DFT results

When an F atom (bonded to Mo, and to Al of the surface; one of 3 alike) of intact adsorbed MoF6 on clean Al(111) (coverage 0.91 per nm²) is calculated with r2SCAN+rVV10 (remark: at best metastable, as a reacted form is lower), the d(F–Mo) is 2.14 Å, the bond length between adsorbate F and surface Al is 1.78 Å and the height above the topmost non-hydrogen atom of the adsorbate-free surface is 2.0 Å.